Simulation summary

Sr3HfTi2O9 (P-3m1), (10-10) surface, ending in half a plane of O over SrTiO, 2 O and SrHfO by r2SCAN -> outer atoms move out from slab middle (O) 0.31 Å
silver copper fluoride Ag2CuF4 (Cmmm), (111) surface, top layer a half-occupied layer of Ag, then F by r2SCAN -> outer atoms move out from slab middle (Ag) -1.20 Å
SnTl2As2S6 (P-3), (0001) surface, top layer Tl, then 3 S by r2SCAN+rVV10 -> outer atoms move out from slab middle (Tl) -0.10 Å
D88 Zr5Si3, (0001) surface, top layer a half-occupied layer of Zr, then Zr3Si3 by r2SCAN -> outer atoms move out from slab middle (Zr) -0.06 Å
BiTiTaO6 (P-31c), (10-10) surface, ending in Ti (out of TiTa) over half a plane of O, half a plane of O, Ta (out of TiTa) and Bi2O4 by r2SCAN -> outer atoms move out from slab middle (Ti) -0.30 Å
hafnium aluminum silicide Hf2AlSi2 (Immm), (011) surface, top layer a half-occupied layer of Al, then HfSi by r2SCAN -> outer atoms move out from slab middle (Al) -0.18 Å
nickel aluminum chromium sulfide NiAlCr4S8 (F-43m), (110) surface, top layer S (out of CrS2), then CrS (out of CrS2), NiAlCr2S4 and CrS2 by r2SCAN -> outer atoms move out from slab middle (S) -0.01 Å
Ga2BaB2O7 (Cmcm), (100) surface, top layer a half-occupied layer of BaO, then B by r2SCAN -> outer atoms move out from slab middle (Ba) -0.20 Å, outer atoms move out from slab middle (O) -0.04 Å
Co3Al2B2 (Cmmm), (061) surface, ending in B over Co by r2SCAN -> outer atoms move out from slab middle (B) -0.12 Å
Ba3Al2Ge2 (Immm), (001) surface, ending in Ba over Ge by r2SCAN -> outer atoms move out from slab middle (Ba) 0.02 Å
cesium potassium molybdenum oxide CsKMo3O10 (P-1), (010) surface, top layer K, then O by r2SCAN -> outer atoms move out from slab middle (K) -0.25 Å
rubidium cadmium chloride Rb2CdCl4 (I4/mmm), (101) surface, top layer a half-occupied layer of Cl, then Rb by r2SCAN+rVV10 -> outer atoms move out from slab middle (Cl) 0.09 Å
wurtzite-derived ZnSiN2, (100) surface, top layer N, then ZnSi, N and N by r2SCAN -> outer atoms move out from slab middle (N) -0.02 Å
SnAg2TeSe2 (Cmc21), (100) surface, top layer AgSe, then SnTe by r2SCAN+rVV10 -> outer atoms move out from slab middle (Se) 0.05 Å, outer atoms move out from slab middle (Ag) -0.62 Å
A15 Mo3Sn (Pm-3n), (110) surface, ending in half a plane of Sn over Mo by r2SCAN -> outer atoms move out from slab middle (Sn) 0.08 Å
Mg-Ni compound Mg4Ni (I4/m), (110) surface, top layer Mg, then Mg and Ni by r2SCAN -> outer atoms move out from slab middle (Mg) -0.06 Å
Ca2Bi2O2S3 (C2/m), (10-1) surface, ending in Ca over O by r2SCAN -> outer atoms move out from slab middle (Ca) -1.12 Å
full-Heusler TiFe2Si, (110) surface, top layer TiFe2Si, then TiFe2Si by r2SCAN -> outer atoms move out from slab middle (Fe) -0.09 Å, outer atoms move out from slab middle (Ti) 0.08 Å, outer atoms move out from slab middle (Si) -0.02 Å
Ti-Ru-Rh-Ga compound TiRuRhGa (F-43m), (110) surface, top layer TiRuRhGa, then TiRuRhGa by r2SCAN -> outer atoms move out from slab middle (Ti) -0.06 Å, outer atoms move out from slab middle (Ru) -0.11 Å, outer atoms move out from slab middle (Rh) -0.10 Å, outer atoms move out from slab middle (Ga) 0.17 Å
TmSb (Fm-3m), (110) surface, ending in half a plane of TmSb over TmSb by r2SCAN+rVV10 -> outer atoms move out from slab middle (Tm) -0.29 Å, outer atoms move out from slab middle (Sb) 0.09 Å
MnAgPO4 (P-1), (001) surface, top layer O, then P by r2SCAN+U -> outer atoms move out from slab middle (O) -0.50 Å
Th-Ga compound Th2Ga (I4/mcm), (101) surface, top layer Th, then Ga by r2SCAN -> outer atoms move out from slab middle (Th) -0.17 Å
Sc4BaSi5O17 (P21/m), (100) surface, top layer 2 O, then Sc2O7 by r2SCAN -> outer atoms move out from slab middle (O) 0.01 Å
Nd7S6Cl9 (P2/c), (100) surface, ending in half a plane of Cl over Cl and Nd by r2SCAN+rVV10 -> outer atoms move out from slab middle (Cl) -0.08 Å